A surface Ru atom (bonded to 6 Al and 4 Ru, and to O of the adsorbate; level with the adsorbate-free surface's top heavy atom) beside intact adsorbed phenol on bare RuAl(110) (coverage 1.00 per nm²) was studied in r²SCAN+rVV10, where its length of the shortest ruthenium–aluminum bond equals 2.53 Å, its longest Ru–Al bond equals 2.65 Å, its shortest Ru–Ru bond length equals 2.94 Å, its upper end of the Ru–Ru bond-length range equals 3.02 Å and its d(Ru–O_ads) equals 2.45 Å.